Calculated properties

With ωB97M-V//ωB97X-D3(BJ), we obtain for gaseous RuH(iPr-amd)(CO)2 (name: dicarbonyl(N,N'-diisopropylacetamidinato)hydridoruthenium) a cation energy change on optimisation from the neutral molecule's geometry of -0.25 eV and an energy change on structural relaxation of the anion after vertical electron attachment of -0.16 eV.